Calculated properties

Task: estimate the DFT-HSE06 result for orthorhombic lithium titanium oxide Li4TiO4 (Cmcm).
Answer: formation energy per atom -2.49 eV per atom

Q: What does DFT-PBEsol give for orthorhombic hafnium palladium phosphide Hf2Pd3P3 (Pnma)?
A: The formation energy per atom is -0.91 eV per atom.